Task: estimate the r2SCAN result for tetragonal Sc₂InGe₂ (No. 127).
Answer: In quadrupolar coupling constant C_Q (absolute value) 95.4 MHz, highest-frequency In NQR line 15.9 MHz, main component V_zz of the EFG tensor at Ge -11.0 ×10²¹ V/m², electric field gradient asymmetry η at the germanium nucleus 0.18, Ge quadrupolar coupling constant C_Q (absolute value) 52.1 MHz and highest-frequency Ge NQR line 8.66 MHz

Q: What does r2SCAN give for tetragonal potassium tetraoxoruthenate(VII) (KRuO₄) (No. 88)?
A: The Ru quadrupolar coupling constant C_Q (absolute value) is 142 MHz, the highest-frequency Ru NQR line is 42.7 MHz, the main component V_zz of the EFG tensor at O is 7.81 ×10²¹ V/m², the electric field gradient asymmetry η at the oxygen nucleus is 0.91, the O quadrupolar coupling constant C_Q (absolute value) is 4.84 MHz and the highest-frequency O NQR line is 1.30 MHz.

Task: estimate the r2SCAN result for Sc2Ru5InSi2 (P4/mbm).
Answer: In quadrupolar coupling constant C_Q (absolute value) 94.3 MHz, highest-frequency In NQR line 15.7 MHz, main component V_zz of the EFG tensor at Si 1.11 ×10²¹ V/m² and electric field gradient asymmetry η at the silicon nucleus 0.17

Task: estimate the r2SCAN+U result for triclinic ZnVP₂O₇ (No. 2).
Answer: V quadrupolar coupling constant C_Q (absolute value) 2.32 MHz and highest-frequency V NQR line 0.465 MHz

Task: estimate the r2SCAN+rVV10 result for triclinic C₁₂H₁₃CuNO₃ (No. 2).
Answer: Cu quadrupolar coupling constant C_Q (absolute value) 73.5 MHz and highest-frequency Cu NQR line 37.3 MHz

Q: What does r2SCAN give for rhombohedral Sc₃HfZr₄N₈ (No. 166)?
A: The Hf quadrupolar coupling constant C_Q (absolute value) is 129 MHz and the highest-frequency Hf NQR line is 27.7 MHz.

Q: What does r2SCAN give for CaLaMg17 (R3m)?
A: The La quadrupolar coupling constant C_Q (absolute value) is 2.90 MHz and the highest-frequency La NQR line is 0.621 MHz.

Q: What does r2SCAN give for tetragonal Sc₄RuRh₃ (No. 139)?
A: The Ru quadrupolar coupling constant C_Q (absolute value) is 4.62 MHz and the highest-frequency Ru NQR line is 1.39 MHz.